Computed values

SevenNet-0 (machine-learned potential) gives PbAg2GeO4 (I222, orthorhombic) (external pressure of 12 GPa) a volume of 13.6 Å³/atom.
HSE predicts that SrMg5 (P6/mmm, hexagonal) has a formation energy of -0.05 eV/atom.